We ran r2SCAN on r2SCAN+rVV10 geometries on an N atom (in C2H6N; bonded to 2 C, and to 2 Cu of the surface) of the adsorbed product of the step Ta(NMe2)5 → Ta(NMe2)4* + NMe2* on bare (111)-oriented copper surface (adsorbate coverage of 1.14 per nm²) (remark: the product may have lower forms) and found that its Q_Bader of N (ground state) is -1.16 e.

When an N atom (bonded to 2 C and Si, and to Al of the surface) of intact adsorbed SiH3(NMe2) on clean (10-10)-oriented AlN surface (adsorbate coverage of 1.08 per nm²) is calculated with r2SCAN on r2SCAN+rVV10 geometries (remark: at best metastable, as a reacted form is lower), the Q_Bader of N (ground state) is -1.49 e, the Bader charge of N with the core hole (hole charge included) is -1.33 e and the adsorbate's uptake of Bader electrons in response to core ionisation (overstates the charge transfer) is 0.20.

We ran r2SCAN on r2SCAN+rVV10 geometries on an N atom (in C12H31MoN4, which has no bond to the surface; bonded to H, 2 C and Mo) of reacted Mo(NtBu)2(NMe2)2 (turned into C12H31MoN4 (with H from the slab, with no bond to the surface)) on Ru(0001) with 1 ML of H in fcc sites (adsorbate coverage of 0.63 per nm²) (remark: other products may be lower; a charge-transfer final state, so the main line may lie higher) and found that its Bader charge of N with the core hole (hole charge included) is -1.24 e and its adsorbate's uptake of Bader electrons in response to core ionisation (overstates the charge transfer) is 0.55.

We ran r2SCAN on the Mg–N complex (Mg_{B}–N_{B}) in h-BN (at the measured lattice, charge -1, atom: N with 3 N at 1.39 to 1.52 Å, part of the defect) and found that its QTAIM atomic charge of N in the ground state is -0.01 e and its defect-induced change in the Bader charge on nitrogen is 2.21 e.

When a surface N atom (bonded to 4 Ta, and to Al of the adsorbate; 0.3 Å above the adsorbate-free surface's top heavy atom) beside intact adsorbed AlMe2(OiPr) on uncovered, distorted (100) face of TaN in its cubic phase (adsorbate coverage of 0.65 per nm²) is calculated with r2SCAN on r2SCAN+rVV10 geometries (remark: the thin slab distorts; the surface is metastable, as it has a lower form), the Q_Bader of N (ground state) is -1.82 e and the Bader charge of N with the core hole (hole charge included) is -1.51 e.

We ran r2SCAN on r2SCAN+rVV10 geometries on an N atom (bonded to 2 C and Sn; one of 2 alike) of intact adsorbed Sn(NMe2)4 on clean m-ZrO2(-111) (adsorbate coverage of 0.75 per nm²) and found that its Q_Bader of N (ground state) is -1.31 e, its Bader charge of N with the core hole (hole charge included) is -1.20 e, its adsorbate's uptake of Bader electrons in response to core ionisation (overstates the charge transfer) is 0.17 and its range of initial-state N 1s core-level shifts among like atoms (max − min) is 0.10 eV.

We ran r2SCAN on r2SCAN+rVV10 geometries on a surface N atom (bonded to H and Si, and to O of the adsorbate; 1.2 Å below the adsorbate-free surface's top heavy atom) beside adsorbed atomic O on β-Si3N4(0001) with 6.0 F and 6.0 NH per nm² (coverage 0.67 per nm²) (remark: a bond of the surface opens) and found that its Q_Bader of N (ground state) is -1.05 e and its Bader charge of N with the core hole (hole charge included) is -0.95 e.

We ran r2SCAN on r2SCAN+rVV10 geometries on a surface N atom (bonded to 3 H and Ga; donating 2 H bonds to N, donating an H bond to O; 0.1 Å below the adsorbate-free surface's top heavy atom) beside reacted hexafluoroacetylacetone (enol) (split into C5HF6O2 (with no bond to the surface) and H (on N)) on GaN(0001) with 75% NH2 and 25% NH3 on the top-layer Ga sites (adsorbate coverage of 0.95 per nm²) (remark: the slab has an unscreened polarization field; other products may be lower) and found that its Q_Bader of N (ground state) is -1.41 e and its Bader charge of N with the core hole (hole charge included) is -1.36 e.